At the transition-state theory on rev-vdW-DF2//r²SCAN+rVV10 (no better than guessing on published processes) level, the initial uptake of HfCl4 after the inhibitor hexafluoroacetylacetone (enol) (100 Pa; a layer with a one-molecule gap in each cell wherever it stays) on clean copper (111) versus OH-terminated amorphous SiO$_{2}$ (4.1 OH/nm²) (10 Pa precursor partial pressure) (remark: this method missed its lab check on sticking probabilities; first steps on ideal surfaces, not a film's selectivity; one patch of a glass that a learned potential made; the limits are for a further step that takes 1 s or no time; the slab has a lower form; this approach missed its lab check on selectivity; uptake on Cu(111) is rough) shows a lower limit of log10 of the uptake-rate ratio Cu(111)/SiO$_{2}$ at 150 °C of -8.7, a lower limit of log10 of the uptake-rate ratio Cu(111)/SiO$_{2}$ at 250 °C of -9.8, a lower limit of log10 of the uptake-rate ratio Cu(111)/SiO$_{2}$ at 350 °C of -10.1, an upper limit of the common logarithm of the uptake rate on Cu(111) divided by that on SiO$_{2}$, 150 °C of 0.1, an upper limit of the common logarithm of the uptake rate on Cu(111) divided by that on SiO$_{2}$, 250 °C of 0.4 and an upper limit of the common logarithm of the uptake rate on Cu(111) divided by that on SiO$_{2}$, 350 °C of 0.9.